Computed values

interstitial O in a stack of monoclinic HfO2(001) between TaN(001) electrodes (7.5 Å from the electrode's outer plane at interface 1, in the monoclinic HfO2, 7.5×10¹³ per cm²) was studied in LAK (remark: one site in one model; the defect moves or rebonds away from this site), where its charge state at the electrode's Fermi level equals 0.00 e, its number of Bader electrons that the electrode gains from the defect equals 0.02 and its Bader charge of the O atom equals -1.39 e.

Within LAK, O vacancy (V_O) in an MIM stack of amorphous ZrO2 with TiN(001) electrodes, 5.2 more O atoms/nm² (7.8 Å from the electrode's outer plane at interface 1, in the amorphous ZrO2, at a site bonded to 3 Zr, 8.6×10¹³ per cm²) (remark: one site in one model; the defect moves or rebonds away from this site; includes another atom's leaving its site) is found to have a charge state at the electrode's Fermi level of 2 e and a number of Bader electrons that the electrode gains from the defect of 0.66.

the O vacancy in TiN(001)/a-HfO2/TiN(001) (6.2 Å from the electrode's outer plane at interface 1, in the amorphous HfO2, at a site bonded to 3 Hf, 8.6×10¹³ per cm²) was studied in HSE06 hybrid DFT (remark: one site in one model), where its charge state at the electrode's Fermi level equals 2 e, its number of Bader electrons that the electrode gains from the defect equals 0.83 and its shortest distance across the vacancy, Hf-Hf equals 3.17 Å.

Al on Si's site in a stack of amorphous SiO2 between Ru(0001) electrodes with 1.1 more O per nm² (8.4 Å from the electrode's outer plane at interface 1, in the amorphous SiO2, at a site bonded to 4 O, 10.5×10¹³ per cm²) was studied in LAK (remark: one site in one model), where its charge state at the electrode's Fermi level equals -1 e, its number of Bader electrons that the electrode gains from the defect equals -0.55 and its Bader charge of the Al atom equals 2.60 e.

an O vacancy in a stack of orthorhombic Hf0.5Zr0.5O2 between TiN(111) electrodes with 5.6 more O per nm² (6.7 Å from the electrode's outer plane at interface 2, in the orthorhombic Hf0.5Zr0.5O2, at a site bonded to 2 Hf + 2 Zr, 6.3×10¹³ per cm²) was studied in r2SCAN meta-GGA (remark: one site in one model; the oxide holds a little charge at the Fermi level), where its charge state at the electrode's Fermi level equals 0.00 e.

Within HSE06 hybrid DFT, interstitial O in a metal/insulator/metal stack of amorphous HfO2 between W(110) electrodes, with 6.2 more O per nm² (8.5 Å from the electrode's outer plane at interface 1, in the amorphous HfO2, 8.8×10¹³ per cm²) (remark: one site in one model) is found to have a charge state at the electrode's Fermi level of -2 e, a number of Bader electrons that the electrode gains from the defect of -0.84, a length of the O atom's shortest bond, to Hf of 2.07 Å and a Bader charge of the O atom of -1.36 e.

F_O in the TiN(001)/a-Ta2O5/TiN(001) stack with 5.2 excess O per nm² (10.6 Å from the electrode's outer plane at interface 1, in the amorphous Ta2O5, at a site bonded to 2 Ta, 8.6×10¹³ per cm²) was studied in LAK (remark: one site in one model), where its charge state at the electrode's Fermi level equals 1 e, its number of Bader electrons that the electrode gains from the defect equals 0.29 and its Bader charge of the F atom equals -0.77 e.

Within r2SCAN meta-GGA, F on O's site in a stack of monoclinic HfO2(010) between Pt(111) electrodes (9.7 Å from the electrode's outer plane at interface 1, in the monoclinic HfO2, at a site bonded to 3 Hf, 9.4×10¹³ per cm²) (remark: one site in one model) is found to have a charge state at the electrode's Fermi level of 1 e, a number of Bader electrons that the electrode gains from the defect of 0.39, a Bader charge of the F atom of -0.81 e and a length of the F atom's shortest bond, to Hf of 2.16 Å.

La on Hf's site in a stack of amorphous HfO2 and amorphous SiO2 between TiN(001) electrodes with 1.7 more O per nm² (11.2 Å from the electrode's outer plane at interface 2 (with the amorphous SiO2) and 0.3 Å from the boundary between the oxides, in the amorphous HfO2, at a site bonded to 6 O, 8.6×10¹³ per cm²) was studied in HSE06 hybrid DFT (remark: one site in one model; the charge is unsure), where its charge state at the electrode's Fermi level equals -1 e.

Within r2SCAN meta-GGA, an O vacancy in a stack of monoclinic HfO2(010) sandwiched between Mo(110) electrodes, with an excess of 5.6 O per nm² (9.9 Å from the electrode's outer plane at interface 2, in the monoclinic HfO2, at a site bonded to 3 Hf, 9.4×10¹³ per cm²) (remark: one site in one model; another charge is nearly as low) is found to have a charge state at the electrode's Fermi level of 1 e, a number of Bader electrons that the electrode gains from the defect of 0.37 and a shortest distance across the vacancy, Hf-Hf of 3.43 Å.

Within HSE06 hybrid DFT, O vacancy (V_O) in an MIM stack of amorphous SiO2 with TaN(001) electrodes, 4.0 more O atoms/nm² (8.0 Å from the electrode's outer plane at interface 2, in the amorphous SiO2, at a site bonded to 2 Si, 8.0×10¹³ per cm²) (remark: one site in one model) is found to have a charge state at the electrode's Fermi level of 0.00 e and a shortest distance across the vacancy, Si-Si of 2.31 Å.

H interstitial in an Pt(111)/amorphous Al2O3/Pt(111) stack (8.7 Å from the electrode's outer plane at interface 1, in the amorphous Al2O3, 9.9×10¹³ per cm²) was studied in LAK (remark: one site in one model; run without spin), where its charge state at the electrode's Fermi level equals 1 e, its number of Bader electrons that the electrode gains from the defect equals 0.55 and its Bader charge of the H atom equals 0.63 e.

the O vacancy in Ti3AlC(001)/a-HfO2/Ti3AlC(001) (9.2 Å from the electrode's outer plane at interface 1, in the amorphous HfO2, at a site bonded to 4 Hf, 7.2×10¹³ per cm²) was studied in r2SCAN meta-GGA (remark: one site in one model; the oxide holds a little charge at the Fermi level), where its charge state at the electrode's Fermi level equals 0.00 e.

Within LAK, an O vacancy in a stack of orthorhombic Hf0.5Zr0.5O2 between W(001) electrodes with 6.0 more O per nm² (7.1 Å from the electrode's outer plane at interface 1, in the orthorhombic Hf0.5Zr0.5O2, at a site bonded to 1 Hf + 2 Zr, 7.5×10¹³ per cm²) (remark: one site in one model; only metastable here) is found to have a charge state at the electrode's Fermi level of 1 e and a number of Bader electrons that the electrode gains from the defect of 0.40.

the O vacancy in TaN(001)/a-Al2O3/TaN(001) (7.1 Å from the electrode's outer plane at interface 1, in the amorphous Al2O3, at a site bonded to 3 Al, 8.0×10¹³ per cm²) was studied in LAK (remark: one site in one model), where its charge state at the electrode's Fermi level equals 0.00 e.

an O vacancy in a stack of monoclinic HfO2(001) sandwiched between TaC(001) electrodes (4.7 Å from the electrode's outer plane at interface 2, in the monoclinic HfO2, at a site bonded to 3 Hf, 7.5×10¹³ per cm²) was studied in HSE06 hybrid DFT (remark: one site in one model; the charge is unsure), where its charge state at the electrode's Fermi level equals 1 e.